Calculated properties

Compound	Symmetry	Case	Method	Remark	Ballistic electrical conductance per unit width with a rigid -0.2 eV shift of the Fermi level [G₀/nm]	Ballistic electrical conductance per unit width with a rigid -0.1 eV shift of the Fermi level [G₀/nm]	Ballistic electrical conductance per unit width with a rigid +0.1 eV shift of the Fermi level [G₀/nm]	Ballistic electrical conductance per unit width with a rigid +0.2 eV shift of the Fermi level [G₀/nm]
TaN	Fm-3m	free-standing 3.08 nm thick (100) film, 14 atomic layers, 300 K, current along [001]	RPBE on rescaled r²SCAN geometries	not checked against measurements; partly reconstructed from the ideal cut	48.3	50.2	50.9	50.6
TaSi2	P6222	freestanding (10-10) thin film (t = 0.37 nm), [0001] transport at 300 K, 5-atomic-layer slab with two Si-terminated surfaces, each cleaved 0.66 Å above the underlying Si layer	RPBE on rescaled r²SCAN geometries	not checked against measurements	2.24	2.24	2.12	1.95